Calculated properties

At the SOGGA level, a neutral Zr vacancy in Hf₂ZrS₄Te₂ in No. 156 (cell size N_atoms = 36) shows a DOS near E_F (about ±0.4 eV) of 0.247 states/eV per atom.
According to HSEsol+SOC, the (100) surface of MoPt2 in Immm (6.9 Å film) has a computed band gap E_g of 0.00 eV.
At the HSE06 level, a neutral Pb vacancy in PbSnSe2 in P-1 (32-atom cell) shows a computed maximum bandgap in the neighbourhood of the Fermi energy of 0.375 eV and a computed E_LUMO − E_HOMO of 0.000 eV.
At the r2SCAN level, the (0001) MnPt₃ surface in No. 194 (6.7 Å thick) shows a DOS near E_F (about ±0.2 eV) of 0.845 states/eV per atom and a maximum local spin moment of 4.246 μ_B.
According to HSE12, the (112̄0) CsKZn₂As₂ surface in No. 164 (4.2 Å thick) has a CBM depth below vacuum of 1.36 eV.
At the HSE06 level, Mo substituting for Ti (6-fold site) in Ti3NiGe2Si2 in Pm (1 in 12) shows a DOS near E_F (about ±0.4 eV) of 0.390 states/eV per atom.
At the HSE06 level, the (010) HfNiGe surface in No. 62 (3.8 Å thick) (remark: doubtful) shows a computed minimum vertical band gap of 0.546 eV.
At the TM level, the (11-20) surface of BaLaNO in R3m (5.7 Å film) (remark: doubtful: it includes the strain energy of another functional's geometry) shows a surface energy γ of 1.21 J/m2.
According to GAM, SnNi₂S₃ in No. 164 (remark: doubtful: it relaxed to a cell whose proportions differ from the given one's by over 8%) has a cell volume per atom of 20.5 Å³ per atom.
According to PBEsol, a neutral Zn vacancy (site 3 of 3) in MgZn₅O₆ in No. 3 (24-atom supercell, referenced to the pure elements) (remark: doubtful: it relaxed to a cell whose proportions differ from the given one's by over 8%) has a formation enthalpy of 5.59 eV.
According to PET-MAD-S 1.6 (machine-learned potential), Cu₄ScInAl₂Se₈ in No. 38 has a shear modulus (VRH average) of 20.04 GPa, an E_VRH of 54.42 GPa, an ω_max(Γ) of the simulation cell of 366.8 cm^-1, a ΔE_mix vs. I4̄2m Cu₂ScAlSe₄ and I4̄2m Cu₂InAlSe₄ of -0.325 meV atom⁻¹, a Poisson's ratio (Voigt–Reuss–Hill average) of 0.358 and a v_L (polycrystal) of 4.265 km/s.
At the LDA level, a neutral Sb interstitial in GaAl₂PSb₂ in No. 8 (30-atom supercell, referenced to the pure elements) (remark: doubtful: it includes the strain energy of another functional's geometry) shows a formation enthalpy of 2.27 eV.
At the HSE06 level, a neutral Li interstitial in In6GaAlP8 in R3m (48-atom cell) (remark: doubtful) shows a computed maximum bandgap in the neighbourhood of the Fermi energy of 1.032 eV.
According to EAM (force field), MoCo₂Ni in No. 69 (remark: doubtful: it relaxed to a cell whose proportions differ from the given one's by over 8%) has a C11 of 112.8 GPa, a C12 of 195.0 GPa, a C13 of 137.2 GPa, a C33 of 195.1 GPa and a C44 of 85.16 GPa.
According to r2SCAN, Ca₂Sn₂Se₃S in No. 139 has a cell volume per atom of 26.2 Å³ per atom.
According to r2SCAN, a Mn substitutional on Mo in NbMoSi in No. 189 (dopant: Mn, 16.7%) has a unit cell dimension a of 6.852 Å, a unit cell dimension c of 3.330 Å, an average distance from the impurity site to the 4 nearest atoms of 2.427 Å and a volume change per atom of -1.940 %.
According to HSE06, P substituting for Te (site 1 of 3) in MgCd5Te6 in P-4m2 (1 in 12) (remark: doubtful) has a total spin moment m_s of the cell of 0.250 μ_B and a maximum local spin moment of 0.046 μ_B.
At the PET-MAD-S 1.6 (machine-learned potential) level, LaY3Ni4O10 in Pm shows a cell volume per atom of 11.8 Å³ per atom.
According to LDA, the (100) PbBiO₂F surface in No. 11 (12.3 Å thick) has a CBM depth below vacuum of 3.21 eV.
According to PBEsol, YGa₂ in No. 191 has a DOS near E_F (about ±0.4 eV) of 0.441 states/eV per atom, a shear modulus (VRH average) of 60.40 GPa, an E_VRH of 145.4 GPa, a C11 of 191.6 GPa, a C12 of 58.06 GPa and a C13 of 42.34 GPa.
According to PBEsol+DMFT, Nb substituting for Si in Cu2ZnSiS4 in Pmn21 (1 in 4) has a largest paramagnetic-state d-shell local moment at long times of 0.952 μ_B and an instantaneous d-shell moment (maximum over sites) of 1.766 μ_B.
According to rev-vdW-DF2, a (100) film of Hf2In5 (about 10 Å thick, with Tl for the outermost In) has a DOS near E_F (about ±0.2 eV) of 0.759 states/eV per atom.
At the HSE06 level, the (110) MnFe₃PtPd surface in No. 25 (6.4 Å thick) shows a net spin moment of 2.45 Bohr magnetons per atom.
According to HSE06, the (101̄0) Sc₂SbSe surface in No. 166 (10.2 Å thick) (remark: doubtful: it includes the strain energy of another functional's geometry) has a surface energy γ of 1.10 J/m2.
According to HSE06, CsLiSeO4 in F-43m (remark: doubtful) has a harmonic mean of the directional hole effective masses of 2.446 mₑ.
According to HSE06, Mg₄CuIn in No. 15 has a computed band gap E_g of 0.00 eV.
At the HSE06 level, the (001) AgNO₃ surface in No. 18 (20.4 Å thick) shows a CBM depth below vacuum of 3.67 eV.
According to r2SCAN, neutral Sn on the Pd site (site 2 of 3) in Sr₂Pd₄Sn₃As in No. 115 (cell size N_atoms = 30) has a DOS near E_F (about ±0.4 eV) of 0.435 states/eV per atom.
At the r2SCAN level, Sc₂Pd₂Ga in No. 71 shows a ΔE_f of -0.86 eV atom⁻¹.
According to LDA, a neutral Mn vacancy (next to 2 Al, 6 Mn and 6 V) in V₅Mn₆Al in No. 71 (24-atom supercell, referenced to the pure elements) (remark: doubtful: it includes the strain energy of another functional's geometry) has a formation enthalpy of 2.83 eV.
According to HSE06, a Fe substitutional on Ni in TiRh₂Ni in No. 123 (1 in every 8 substituted) (remark: doubtful) has a total spin moment m_s of the cell of 13.1 μ_B.
According to MACE-MPA-0 (machine-learned potential), a Na substitutional on Nb in cubic perovskite BaNbO₃ (1 in every 8 substituted) has a substitution energy E_sub of 0.06 eV.